First-principles data

formula  space group  method  volume [Å³ per atom]
Mn2SbI  P4mm  r2SCAN+rVV10  29.3